Task: estimate the PBE0@PBE result for Pt3Ta2Se8 (platinum tantalum selenide) (Pbam) (-3% biaxial strain in the (001) plane, other dimensions held).
Answer: calculated smallest direct gap 1.828 eV